* a shorted capacitor of tetragonal (P4mm) PbTiO3 (001) between Rh-ended RhAl(001) electrodes, 16 cation planes thick, ending in TiO2 below and PbO above, CsCl-type RhAl strained to fit the film, abrupt single-domain model, polarized away from the top interface: r²SCAN+rVV10 (remark: not checked against measurements; the electrode is strained by up to 7.8%) out-of-plane strain at the film center relative to bulk with the same in-plane lattice parameters -2.2 %